DFT results

Within r2SCAN, Tb$_{2}$Mn$_{12}$P$_{7}$ [P$\bar{6}$] is found to have an energy of formation of -0.77 eV/atom. Within r2SCAN, BaZnAl [P$\bar{6}$m2] is found to have an energy of formation of -0.20 eV/atom. Within r2SCAN, LiNd$_{2}$RhO$_{6}$ [P2$_{1}$/c] is found to have an energy of formation of -2.49 eV/atom. Within r2SCAN, ZrAu$_{4}$ [Pnma] is found to have an energy of formation of -0.46 eV/atom. CaZr$_{2}$Pd$_{3}$ [P4/mmm] was studied in r2SCAN, where its energy of formation equals -0.65 eV/atom. Cu$_{2}$AsSe$_{2}$S [Cmc2$_{1}$] was studied in r2SCAN, where its energy of formation equals -0.18 eV/atom. Mg2In3Ga4 [P-1] was studied in r2SCAN, where its energy of formation equals -0.02 eV/atom. Zr$_{2}$Ni$_{3}$CuIn$_{2}$ [P3m1] was studied in r2SCAN, where its energy of formation equals -0.39 eV/atom. Within r2SCAN+rVV10, RbCuGa$_{2}$Cl$_{8}$ [P$\bar{3}$] is found to have an energy of formation of -1.46 eV/atom. Within r2SCAN, Sc$_{8}$CP$_{3}$Te$_{4}$ [R$\bar{3}$m] is found to have an energy of formation of -1.43 eV/atom. Ba$_{3}$U$_{2}$PuO$_{9}$ [Cm] was studied in r2SCAN+U, where its energy of formation equals -3.43 eV/atom. TlPbVCl$_{6}$ [P312] was studied in r2SCAN+U+rVV10, where its energy of formation equals -1.34 eV/atom. La$_{2}$Rh$_{3}$CuSn$_{4}$ [P$\bar{4}$m2] was studied in r2SCAN, where its energy of formation equals -0.72 eV/atom. LaMn2Si2 [I4/mmm] was studied in r2SCAN, where its energy of formation equals -0.63 eV/atom. La$_{2}$NiTiO$_{6}$ [R$\bar{3}$] was studied in r2SCAN+U, where its energy of formation equals -3.24 eV/atom. Within r2SCAN, TiCr2B2 [I4/mmm] is found to have an energy of formation of -0.46 eV/atom. ordered Mg$_{0.5}$Zn$_{0.5}$Te [Cm] was studied in r2SCAN+rVV10, where its energy of formation equals -0.76 eV/atom. Within r2SCAN, ThPb [I4$_{1}$/amd] is found to have an energy of formation of -0.35 eV/atom. Within r2SCAN+rVV10, Nb$_{3}$Te$_{4}$S$_{2}$ [C2/m] is found to have an energy of formation of -0.76 eV/atom. Within r2SCAN, Sr2Y2Si2O [I4/mmm] is found to have an energy of formation of -1.43 eV/atom. KBeCrS$_{3}$ [Cmcm] was studied in r2SCAN, where its energy of formation equals -1.25 eV/atom. CsMn$_{2}$SnBr$_{8}$ [P$\bar{3}$] was studied in r2SCAN+U+rVV10, where its energy of formation equals -1.17 eV/atom. Within r2SCAN+rVV10, CsTl2Sb [Cmcm] is found to have an energy of formation of -0.32 eV/atom. Within r2SCAN+rVV10, C$_{9}$H$_{9}$ClN$_{2}$O$_{2}$ [P$\bar{1}$] is found to have an energy of formation of -0.19 eV/atom.